Simulation summary

At the r2SCAN+rVV10 level, the etch step *RuO + *F → RuOF(g) (the Ru is an adatom, and takes F from the terrace) on Ru(10-10) with 1.1 F per nm² on its terrace (0.92 nm² cell) (remark: r2SCAN+rVV10's magnetism here may be an artefact) shows an interatomic Ru-F distance in the activated complex (bond made by the reaction) of 2.52 Å, a ruthenium-fluorine distance in the transition-state geometry, for the bond that breaks of 3.93 Å and a lower bound on ν‡, the imaginary frequency at the saddle point of 55 1/cm.